First-principles data

Q: What does PBE0-D3(BJ)//ωB97X-D3(BJ) give for the gas-phase ion-pair formation e⁻ + SnMe3(iPr) → SnMe3⁻ + iPr⁺ + e⁻ (remark: not checked against measurements)?
A: The thermochemical threshold energy at 0 K is 8.41 eV.

Q: What does r²SCAN-D4//ωB97X-D3(BJ) give for the gas-phase dissociative ionization e⁻ + ZrF(NMe2)2 → Zr(NMe2)2 + F⁺ + 2 e⁻ (remark: not checked against measurements; a ground state's spin is unsure)?
A: The thermochemical threshold energy at 0 K is 24.47 eV.

Q: What does PBE0-D3(BJ)//ωB97X-D3(BJ) give for the gas-phase dissociative electron attachment e⁻ + HfCl3(NSi2H6) → HfCl2(NSi2H6) + Cl⁻ (remark: not checked against measurements)?
A: The thermochemical threshold energy at 0 K is 1.71 eV.

Q: What does ωB97M-V//ωB97X-D3(BJ) give for the gas-phase dissociative ionization e⁻ + GeH3(OSiMe3) → GeH3 + OSiMe3⁺ (rearranged) + 2 e⁻ (remark: not checked against measurements)?
A: The thermochemical threshold energy at 0 K is 10.33 eV.

Q: What does r²SCAN-D4//ωB97X-D3(BJ) give for the reaction B(GeH₃)Cl₂(g) + e⁻ → BCl₂(g) + GeH₃⁻(g) (remark: not checked against measurements)?
A: The thermochemical threshold energy at 0 K is 1.63 eV.

Q: What does B2GP-PLYP-D3(BJ)//ωB97X-D3(BJ) give for the reaction Si(NCO)₄(g) + e⁻ → Si(NCO)₃(g) + NCO⁻(g) (remark: not checked against measurements)?
A: The thermochemical threshold energy at 0 K is 1.83 eV.

Task: estimate the ωB97M-V//ωB97X-D3(BJ) result for e + AlCl(NH₃) → Cl + Al(NH₃)+ + 2e (dissociative ionization, gas phase) (remark: not checked against measurements).
Answer: thermochemical threshold energy at 0 K 9.98 eV

Q: What does r²SCAN-D4//ωB97X-D3(BJ) give for the gas-phase DI process e⁻ + GaO(OH) → 2e⁻ + GaO⁺ + OH (remark: not checked against measurements)?
A: The thermochemical threshold energy at 0 K is 13.61 eV.

Q: What does ωB97M-V//ωB97X-D3(BJ) give for dissociative electron ionisation of an isolated ZrOI₂ molecule giving neutral ZrOI, I⁺ and 2 outgoing electrons (remark: not checked against measurements; includes a large, rough spin-orbit shift)?
A: The thermochemical threshold energy at 0 K is 13.91 eV.

Task: estimate the B2GP-PLYP-D3(BJ)//ωB97X-D3(BJ) result for the gas-phase dissociative electron attachment e⁻ + NMe → N + CH3⁻ (remark: not checked against measurements).
Answer: thermochemical threshold energy at 0 K 3.11 eV

Task: estimate the CCSD(T)//ωB97X-D3(BJ) result for the gas-phase dissociative electron attachment e⁻ + SiFBr → SiF⁻ + Br (remark: not checked against measurements).
Answer: thermochemical threshold energy at 0 K 3.04 eV

Q: What does r²SCAN-D4//ωB97X-D3(BJ) give for the gas-phase dissociative electron attachment e⁻ + InF(OH)2 → In(OH)2⁻ + F (remark: not checked against measurements)?
A: The thermochemical threshold energy at 0 K is 2.22 eV.

Task: estimate the B2GP-PLYP-D3(BJ)//ωB97X-D3(BJ) result for the gas-phase dissociative ionization e⁻ + MoO2(NMe2)2 → MoO(NMe2)2 + O⁺ + 2 e⁻ (remark: not checked against measurements).
Answer: thermochemical threshold energy at 0 K 20.57 eV

Q: What does B2GP-PLYP-D3(BJ)//ωB97X-D3(BJ) give for gas-phase negative ion formation via e⁻ + CoCl₂(PH₃) → CoCl(PH₃)⁻ + Cl (remark: not checked against measurements; spin-contaminated)?
A: The thermochemical threshold energy at 0 K is 1.82 eV.

Q: What does CCSD(T)//ωB97X-D3(BJ) give for the electron-induced dipolar dissociation of gaseous GeOBr into O⁻ and GeBr⁺ (remark: not checked against measurements)?
A: The thermochemical threshold energy at 0 K is 10.03 eV.

Task: estimate the ωB97M-V//ωB97X-D3(BJ) result for dissociative electron ionisation of an isolated Nb(O)H molecule giving neutral NbH, O⁺ and 2 outgoing electrons (remark: not checked against measurements).
Answer: thermochemical threshold energy at 0 K 21.28 eV